Task: estimate the DFT-r2SCAN result for a (100) slab of stishovite (SiO$_{2}$) (P4$_{2}$/mnm) (12.7-Å-thick slab).
Answer: ionization potential 8.97 eV
Experiment gives SiO2 (amorphous) an ionisation energy of 9.4 eV.

Task: estimate the RPBE result for a (11$\bar{2}$0)-oriented trigonal Ge$_{5}$Si surface (P3m1) (H-terminated 8.1 Å slab).
Answer: ionization potential 4.47 eV